We ran r²SCAN+rVV10 with HSE06 band edges on the point defect I$_{\mathrm{Se}}$ in Ge$_{4}$Se$_{9}$ [#29] (site 4a at 0.15 0.3 0.09) and found that its emission FWHM at 300 K for hole capture in charge state 0 is 0.42 eV.